Computed values

AgCu2SbS4 in I-42m was studied in DFT (r2SCAN), where its phonon mean free path at which the normalized cumulative κL reaches 0.5 (BTE with r2SCAN, T = 300 K) equals 22.5 nm and its four-phonon contribution to the total scattering rate of heat-carrying phonons at 300 K (BTE, r2SCAN) equals 30.7 %.
The (10-13) surface of AsAuSr in No. 194 was studied in DFT (r2SCAN), where its E_surf equals 0.80 J m-2.
YSc2O4 in Cmcm was studied in phonons alone in r²SCAN, at 300 K, where its r2SCAN electron mean free path at 300 K equals 5.7 nm.
Ga2Te3 in No. 9 was studied in hybrid DFT (HSE06), where its computed smallest direct gap equals 1.51 eV.